Q: What does LAK on r2SCAN geometries give for an H atom (neighbours Ga at 1.68 Å (which has 3 O), In at 1.92 Å (4 O); nearest O at 2.67 and 2.71 Å) at an O vacancy holding one H (charge 0; as H on metal; the missing O was bonded to 3 In and 1 Ga; nearest metals In at 1.9 Å, Zn at 2.1 Å, In at 2.3 Å, Ga at 3.0 Å and Ga at 3.5 Å) in low-density a-InGaZnO4 (ρ = 5.53 g/cm³) (remark: a learned potential made the glass; this form is never the stable one in HSE06)?
A: The s-projected atomic spin population (PAW sphere) is 0.002 electrons.